First-principles data

C16H14N4NiO6S4 (space group No. 2) by r²SCAN+rVV10 shifted to the HSE06 gap → refractive index at 589 nm (at 12° from a) 1.67, refractive index at 589 nm (at 22° from c) 1.99, refractive index at 589 nm (at 22° from b) 2.55
CuAs2O6 (space group No. 12) by r²SCAN shifted to the HSE06 gap → refractive index at 589 nm (at 35° from a) 1.88, refractive index at 589 nm (at 41° from c) 2.01, refractive index at 589 nm (along b) 2.02
RbMnF4·H2O (space group No. 15) by r²SCAN+U shifted to the HSE06 gap → refractive index at 589 nm (perpendicular to the ab plane) 1.47, refractive index at 589 nm (along a) 1.52, refractive index at 589 nm (along b) 1.54
Ba2CuMgSb2F14 (space group No. 2) by r²SCAN shifted to the HSE06 gap → refractive index at 589 nm (at 24° from a) 1.57, refractive index at 589 nm (at 50° from b) 1.57, refractive index at 589 nm (at 40° from c) 1.59
Li2PaF7 (space group No. 15) by r²SCAN shifted to the HSE06 gap → refractive index at 589 nm (along b) 1.58, refractive index at 589 nm (at 26° from a) 1.59, refractive index at 589 nm (at 57° from c) 1.60
Cs2MnBr5 (space group No. 123) by r²SCAN+U+rVV10 shifted to the HSE06 gap → refractive index at 589 nm (across c) 2.23, refractive index at 589 nm (along c) 1.79
PbGa2Cl2F6 (space group No. 164) by r²SCAN+rVV10 shifted to the HSE06 gap → refractive index at 589 nm (across c) 1.56, refractive index at 589 nm (along c) 1.62
NaCa2Cl5 (space group Cmcm) by r²SCAN+rVV10 shifted to the HSE06 gap → refractive index at 589 nm (along a) 1.60, refractive index at 589 nm (along b) 1.61, refractive index at 589 nm (along c) 1.61
CaWBO5 (space group No. 15) by r²SCAN+U shifted to the HSE06 gap → refractive index at 589 nm (along c) 2.31, refractive index at 589 nm (perpendicular to the bc plane) 2.16, refractive index at 589 nm (along b) 2.21
Na2Ba3Cr4F20 (space group P21/c) by r²SCAN+U shifted to the HSE06 gap → refractive index at 589 nm (at 11° from a) 1.52, refractive index at 589 nm (at 26° from c) 1.52, refractive index at 589 nm (along b) 1.53
Na2BaFeV2O8 (space group C2/m) by r²SCAN+U shifted to the HSE06 gap → refractive index at 589 nm (at 27° from c) 2.10, refractive index at 589 nm (along b) 2.10, refractive index at 589 nm (at 27° from a) 2.17
K3CuMg2Cl9 (space group No. 12) by r²SCAN shifted to the HSE06 gap → refractive index at 589 nm (at 41° from c) 1.74, refractive index at 589 nm (along b) 1.74, refractive index at 589 nm (at 43° from a) 1.81
Ca2InAlS5 (space group No. 36) by r²SCAN shifted to the HSE06 gap → refractive index at 589 nm (along a) 2.47, refractive index at 589 nm (along b) 2.46, refractive index at 589 nm (along c) 2.48
Sr2TiMoO6 (space group No. 12) by r²SCAN+U shifted to the HSE06 gap → refractive index at 589 nm (at 8° from c) 2.59, refractive index at 589 nm (along b) 2.66, refractive index at 589 nm (nearly perpendicular to the bc plane) 2.86
Ag2NiGeS4 (space group No. 1) by r²SCAN shifted to the HSE06 gap → refractive index at 589 nm (at 43° from c) 3.13, refractive index at 589 nm (at 39° from a) 3.27, refractive index at 589 nm (at 52° from c) 3.46
Ce2O2Se (cerium oxyselenide) (space group No. 164) by r²SCAN shifted to the HSE06 gap → refractive index at 589 nm (across c) 2.44, refractive index at 589 nm (along c) 2.36